compound	system	theory	Hubbard parameter U of the frontier d bands in the constrained random-phase approximation [eV]	cRPA Hund's coupling J for the frontier d bands [eV]	cRPA U/W ratio of the frontier d bands	ion-to-ion electron-transfer cost over the orbitals' spread due to hopping
orthorhombic CaVO3	bands: r2scan	constrained RPA (on r2SCAN's bands without spin)	3.3	0.41	1.47	1.21